Calculated properties

r²SCAN gives Zr3RuN [#63] a states at the Fermi level per eV per atom of its element (Zr 4d) of 0.92, a states at the Fermi level per eV per atom of its element (Ru 4d) of 0.63 and a states at the Fermi level per eV per atom of its element (N 2p) of 0.088.